Simulation summary

[r2SCAN meta-GGA] Bi₂MnSc₆ in P6̄2m, #189: heat of formation = -0.44 eV atom⁻¹
[r2SCAN meta-GGA] Ag₆CaLa₂ in P6/mmm, #191: heat of formation = -0.27 eV atom⁻¹
[HSE06 hybrid DFT] Mg4Pd2GaAl in P-6m2 (remark: doubtful: it includes the strain energy of another functional's geometry): heat of formation = -0.58 eV atom⁻¹
[BLYP] HfMgPdZr in P4mm, #99 (remark: doubtful: it includes the strain energy of another functional's geometry): heat of formation = -0.43 eV atom⁻¹
[HSE06 hybrid DFT] CrMoNb₆ in I4/mmm, #139 (remark: doubtful: it includes the strain energy of another functional's geometry): heat of formation = 0.13 eV atom⁻¹
[rVV10] PtCu2 in P-3m1 (remark: doubtful: it includes the strain energy of another functional's geometry): heat of formation = -0.05 eV atom⁻¹
[SCAN] Ca₂MgN₄W in Pmn2₁, #31 (remark: doubtful: it includes the strain energy of another functional's geometry): heat of formation = -1.18 eV atom⁻¹
[r2SCAN+rVV10] AsCo₃P₂Sc₆ in C2, #5: heat of formation = -0.92 eV atom⁻¹
[r2SCAN+rVV10] La₂NiSn₄ in Amm2, #38 (remark: doubtful: it includes the strain energy of another functional's geometry): heat of formation = -0.75 eV atom⁻¹
[MACE-MPA-0 (machine-learned potential)] Nb₃Pt₂Ta₃ in R32, #155: heat of formation = -0.42 eV atom⁻¹
[r2SCAN meta-GGA] cesium hexabromouranate(IV) in Fm3̄m, #225: heat of formation = -2.00 eV atom⁻¹
[r2SCAN meta-GGA] BiC₂Y₄Zn in P6̄m2, #187: heat of formation = -0.55 eV atom⁻¹
[rVV10] MnSbTe in P3m1, #156: heat of formation = 0.01 eV atom⁻¹
[DFT (PBEsol)] Ta4C5 in I4/m: heat of formation = -0.16 eV atom⁻¹
[vdW-DF-cx] InSbTe₂ in R3m, #160 (remark: doubtful: it includes the strain energy of another functional's geometry): heat of formation = -0.13 eV atom⁻¹
[r2SCAN meta-GGA] AlMg₂O₆Sb in R3, #146: heat of formation = -2.59 eV atom⁻¹